Computed values

Compound & Case & Functional & Remark & F 1s XPS chemical shift with respect to the F atom of gas-phase C₄F₆ that is bound to C and lies 1.31 Å from its non-hydrogen neighbour [eV] \\
\hline
dried a-SiO₂ slab with a free OH coverage of 1.4 nm⁻² and strained Si exposed at the surface & F atom (in C4F6; bonded to C; F-C 1.31 Å; one of 2 alike) of reacted hexafluorobutadiene (inserted into a surface Si-O bond), coverage 0.69 per nm² & PBEsol ΔSCF on r²SCAN+rVV10 geometries & not checked against measurements; one small patch, and a learned potential made the glass; the surface is metastable, as it has a lower form; other products may be lower & -0.63 \\